Computed values

r²SCAN+rVV10 predicts that a surface Ir atom (bonded to 9 Ir, and to 2 C of the adsorbate; 0.2 Å above the adsorbate-free surface's top heavy atom) beside intact adsorbed Ir(acac)3 on pristine iridium (111) substrate (adsorbate coverage of 0.63 per nm²) has a d_min(Ir–Ir) of 2.67 angstrom, a longest Ir-Ir bond distance of 2.84 angstrom, a distance from Ir to the nearest C atom of the adsorbate of 2.16 angstrom and a largest Ir(surface)–C(adsorbate) bond distance of 2.19 angstrom.